Computed values

When CGe (space group No. 194) (uniaxially strained by -3.6% along [0001], zero transverse strain) is calculated with r²SCAN+rVV10, the lowest zone-center optical phonon frequency (negative if imaginary) is 52.89 cm⁻¹.

When GaAl4BP6 (space group Cm) (+2% uniaxial strain along [010]) is calculated with DFT (r2SCAN), the atomic volume is 19 Å^3/atom.